Simulation summary

PBEsol + harmonic transition-state theory on rescaled r2SCAN geometries and vibrations run on trigonal Nb2N [P-31m, trigonal], diffusion of interstitial O, in the fastest direction, within the (001) plane (remark: not checked against measurements) finished: log10 of the diffusion coefficient in m²/s at 100 °C = -31.4, log10 of the diffusion coefficient in m²/s at 400 °C = -20.1, log10 of the diffusion coefficient in m²/s at 800 °C = -14.9, Arrhenius activation energy E_a of diffusion at 400 °C = 1.88 eV, log10 D_0 (D_0 in m²/s, T = 400 °C) = -6.0